r2SCAN run on Pt4Au (space group I4/m) finished: near-Fermi-level density of states (DOS, window half-width ≈ 0.2 eV) = 1.317 states/eV per atom
r2SCAN+rVV10+SOC run on Mg2LaZn4 (space group I4/mmm) finished: near-Fermi-level density of states (DOS, window half-width ≈ 0.2 eV) = 0.389 states/eV per atom
AM05 run on V4FeW3 (space group Im-3m), +5.4% shear, axes [110] and [001] finished: near-Fermi-level density of states (DOS, window half-width ≈ 0.2 eV) = 0.546 states/eV per atom, E(ε) − E(0) = 10.43 meV per atom, shear stress = 4.947 GPa
LDA run on Zn2CdAl2 (space group I4/mmm) finished: near-Fermi-level density of states (DOS, window half-width ≈ 0.2 eV) = 0.352 states/eV per atom